Crystal  Space group  System  Theory  Remark  Surface energy per unit area [J m⁻²]
cubic Cs$_3$AlF$_6$  Fm$\bar{3}$m, No. 225  (110) surface, film 13.0 angstroms in thickness  LDA  doubtful: it includes the strain energy of another functional's geometry  0.32